1. α-cristobalite SiO2(101) with 4.9 single silanols per nm², reaction O-SiHCl2* + NH3 → O-SiCl2(NH2)* + H2 (co-reactant's ligand exchange; following O-H* + SiHCl3 → O-SiHCl2* + HCl; the grafted Si is bonded to one O of the surface), 1.63 nm² cell: transition-state theory on rev-vdW-DF2//r²SCAN+rVV10 (remark: r2SCAN+rVV10 missed its lab check on barriers) log10 of the reaction rate per free site (s⁻¹) from the gas phase at 1 Torr and 100 °C -7.8, log10 of the reaction rate per free site (s⁻¹) from the gas phase at 1 Torr and 200 °C -6.0, log10 of the reaction rate per free site (s⁻¹) from the gas phase at 1 Torr and 300 °C -4.8, log10 of the reaction rate per free site (s⁻¹) from the gas phase at 1 Torr and 400 °C -3.9, log10(k/s⁻¹) from the adsorbed state at 100 °C -4.0, log10(k/s⁻¹) from the adsorbed state at 200 °C -0.6
2. gaseous NbCl4(OiPr), name: tetrachloro(isopropoxo)niobium: ωB97M-V without VV10//ωB97X-D3(BJ) permanent dipole moment (PDM) 4.84 D